r2SCAN run on Zr₂GeO₆ (space group C2/c), (010) face finished: ionization energy = 7.72 eV